DFT results

DFT (r2SCAN) predicts that ScGa₃N₄ in Cm, No. 8 has a hydrostatic piezoelectric charge coefficient of 0.6 pC/N, a highest piezoelectric charge constant in shear of 8.4 pC/N and a max. thickness-shear k² of 5.3 %.
DFT (r2SCAN) gives Na₃PO₄ in I-42m, No. 121 a hydrostatic piezoelectric charge coefficient of 0.0 pC/N, a highest piezoelectric charge constant in shear of 25.0 pC/N and a max. thickness-shear k² of 17.8 %.